We ran r²SCAN on grain boundary diffusion of Zr along the Σ5 (210)[001] symmetric tilt grain boundary in fcc Cu (remark: this method missed its lab check) and found that its Zr_Cu–V_Cu pair migration barrier along [001] is 1.67 eV and its migration activation energy E$_m$ of interstitial(cy) Zr parallel to [1$\bar{2}$0] is 1.51 eV.